Simulation summary

We ran r2SCAN+rVV10 on a sheet of WTe2 and found that its DOS within ~0.4 eV of EF is 0.174 states/eV per atom.
When As on the S site (As_S) (site 1 of 6) in TaMo3S6Se2 (Pm, monoclinic) (8.33% As substitution) is calculated with rev-vdW-DF2, the DOS within ~0.4 eV of EF is 0.303 states/eV per atom.
When As on the Si site (As_Si) in WGeSi (Cmcm, orthorhombic) (1 out of 12) is calculated with PBE, the DOS within ~0.4 eV of EF is 0.225 states/eV per atom.
When a neutral vacant N site (Va_N) (next to 4 Hf, 1 Ti and 1 Zr) in hafnium zirconium titanium nitride (HfZrTiN3) (I4mm, tetragonal) (supercell of 30 atoms) is calculated with PBE, the DOS within ~0.4 eV of EF is 0.395 states/eV per atom.